monoclinic Fe3Pd3Pt2Ni2 (space group Pm), +5.4% shear strain between [100] and [010] | SevenNet-l3i5 (machine-learned potential) | strain energy per atom: 6.554 meV per atom | shear stress component: 2.801 GPa
monoclinic ordered BaIrAl3.5Ga0.5 (space group P2/m) | hybrid DFT (HSE06) | calculated band-gap energy: 0.00 eV